formula; space group; functional; volume [Å³/atom]
Al2SnO4; Ama2; HSEsol; 13.7
AlZr31N32; Pm-3m; DFT (r2SCAN); 12.0
Ir3B2; Fdd2; DFT (r2SCAN); 11.9
ScRuAl; P-6m2; DFT (r2SCAN); 17.0